{"compound": "gallium(II) sulfide", "space_group": "R-3m, no. 166", "system": "free-standing 2D crystal, 2 layers", "method": "PBEsol+D3", "ionisation energy [eV]": 5.8, "experiment": "GaS (P63/mmc): ionisation energy 6.5 eV"}
{"compound": "ZrSnS2Se2", "space_group": "Pm, no. 6", "system": "free-standing 2D crystal, 2 layers", "method": "HSE06 hybrid DFT", "remark": "doubtful", "ionisation energy [eV]": 6.4}
{"compound": "ZnSn3O4", "space_group": "I4mm, no. 107", "system": "free-standing 2D crystal, 3 layers", "method": "B3LYP", "remark": "doubtful", "ionisation energy [eV]": 5.8}
{"compound": "Na3LiS4", "space_group": "P-6m2, no. 187", "system": "(11-20) facet, 10.8 Å film", "method": "HSE06 hybrid DFT", "ionisation energy [eV]": 4.8}
{"compound": "Sr2PdO3", "system": "film, in (001) orientation,, about 13 Å thick", "method": "HSE06@PBE", "ionisation energy [eV]": 4.1}
{"compound": "InGa2N3", "space_group": "Cmc21, no. 36", "system": "(100) facet, 9.9 Å film", "method": "TPSS", "ionisation energy [eV]": 6.0}
{"compound": "lithium iodate", "space_group": "P63, no. 173", "system": "(10-10) facet, 9.4 Å film", "method": "DFT (PBEsol)", "ionisation energy [eV]": 6.5}
{"compound": "BiInS3", "system": "Ge on the In site (GeIn) in a sheet, 1 in 7", "method": "HSE06@PBE", "remark": "doubtful", "ionisation energy [eV]": 6.0}
{"compound": "Zn2STe", "space_group": "R3m, no. 160", "system": "(11-20) facet, 4.0 Å film", "method": "HSE06@PBE", "ionisation energy [eV]": 6.4}
{"compound": "berndtite (tin disulfide)", "space_group": "P-3m1, no. 164", "system": "free-standing 2D crystal, 1 layer", "method": "PBE0@PBE", "ionisation energy [eV]": 7.7, "experiment": "SnS2 (P-3m1): ionisation energy 6.44 eV (single crystal, 300 K, slight surface contamination, possible band bending, XPS)"}
{"compound": "Ag2CO3", "space_group": "P21/m", "system": "(001) surface, 14.8 Å film", "method": "rSCAN", "ionisation energy [eV]": 6.6}
{"compound": "indium(I) iodide", "space_group": "Cmcm, no. 63", "system": "(010) facet, 6.2 Å film", "method": "DFT (PBEsol)", "ionisation energy [eV]": 4.6}